ωB97M-V//ωB97X-D3(BJ) predicts that the gas-phase dissociation AsFCl⁺ → AsCl⁺ + F (remark: not checked against measurements) has a dissociation energy at 0 K of 4.48 eV.

ωB97M-V//ωB97X-D3(BJ) gives the gas-phase dissociation PdCp(allyl)⁻ (rearranged) → PdCp⁻ (rearranged) + allyl (remark: not checked against measurements) a dissociation energy at 0 K of 2.07 eV.

ωB97M-V//ωB97X-D3(BJ) gives the gas-phase dissociation n-C3F7OCF=CF2⁺ → CF2CFOCF2CF2⁺ (rearranged) + CF3 (parent molecule: perfluoro(propyl vinyl ether)) (remark: not checked against measurements) a dissociation energy at 0 K of 2.62 eV.

ωB97M-V//ωB97X-D3(BJ) predicts that gas-phase cleavage of the parent ion ZrF<sub>2</sub>(NH<sub>2</sub>)⁺ into the fragment ion ZrF(NH<sub>2</sub>)⁺ and atomic F (remark: not checked against measurements) has a dissociation energy at 0 K of 6.41 eV.